Simulation summary

| formula | space group | functional | remark | formation enthalpy [eV atom⁻¹] |
|---|---|---|---|---|
| SnTi2Se6 | C2/m | revTPSS | doubtful: it includes the strain energy of another functional's geometry | -0.9 |
| ScAgSi | P-6m2 | vdW-DF3-opt1 | - | -0.5 |
| rhombohedral GeH$_{6}$K$_{2}$O$_{6}$ | #148 | SevenNet-l3i5 (machine-learned potential) | - | -1.3 |
| La2AuCu | P4/mmm | HSE06 | - | -0.5 |
| monoclinic Ag$_{2}$In$_{2}$Se$_{3}$Te | #5 | PET-OMAD-S+D3(BJ) (machine-learned potential) | - | -0.2 |
| orthorhombic Ge$_{2}$Si | #74 | LDA | doubtful: it includes the strain energy of another functional's geometry | 0.0 |
| tetragonal lithium gallium aluminum selenide Li$_{2}$GaAlSe$_{4}$ | #121 | HSE06 | - | -1.1 |
| LiYPdSi | F-43m | HSE06 | - | -0.8 |
| LiTaOsGe | F-43m | r2SCAN | - | -0.4 |
| orthorhombic zirconium hafnium titanium oxide ZrHfTiO | #71 | MACE-MPA-0 (machine-learned potential) | - | -1.4 |
| cubic magnesium zirconium oxide Mg$_{6}$ZrO$_{8}$ | #225 | MACE-MPA-0 (machine-learned potential) | - | -2.8 |
| tetragonal intermetallic Pd$_{3}$Ga$_{2}$ | #139 | PBEsol | - | -0.6 |